## Ga3AlAs4 (Pm, no. 6), +2% biaxial strain in the (001) plane, other dimensions held
HSE06@PBE results
calculated energy band gap: 1.2 eV
observed: Ga0.75Al0.25As (alloy, F-43m): band gap = 1.81 eV (film, 300 K, direct, reflectivity)

## LiSe4Br, sheet
DFT-PBEsol results
work function: 5.6 eV

## alpha-Ti (P6_3/mmc, no. 194)
DFT-PBEsol results
density of states within about 0.2 eV of the Fermi energy: 1.056 states/eV per atom

## MgGaAlSe4 (I-4, no. 82), at 4 GPa
DFT (LDA) results
CBM effective mass: 0.20 m0